DFT results

PdLa2O2 (No. 139), substitutional gadolinium on the lanthanum site, 1 in 10 by DFT (PBEsol) => total magnetic moment per cell 7 μB, maximum local spin moment 6.843 μB
Rh7Yb4Sb6 (No. 229), substitutional silver on the rhodium site (6-fold site), 1 in 14 by HSE06 hybrid DFT => mean density of states in a window of roughly ±0.4 eV centred on E_F 0.261 states/eV per atom
In3Sn3GaBi (Pmm2) by GAM => mean density of states in a window of roughly ±0.4 eV centred on E_F 0.487 states/eV per atom
CoMoGe(001) surface (No. 62), 3.5 Å film by r2SCAN meta-GGA => surface formation energy 1.96 J m⁻²